Computed values

Magnesium on the aluminum site (Mg(Al)) in α-Al2O3 [R-3c] (+1 charge state, S = 1, near-C1 symmetry) was studied in DD-PBE0 on HSE06 geometries, where its N↑ − N↓ summed over all Al atoms equals -0.04 electrons, its N↑ − N↓ summed over all Mg atoms equals 0.01 electrons and its N↑ − N↓ summed over all O atoms equals 2.04 electrons.